First-principles data

compound; symmetry; theory; remark; formation enthalpy [eV/atom]
Ni2Ti2As3F3; R3, No. 146; SCAN; doubtful: it includes the strain energy of another functional's geometry; -1.30
Rb2PtC2; P-3m1, No. 164; PET-MAD-S 1.6 (machine-learned potential); -; -0.19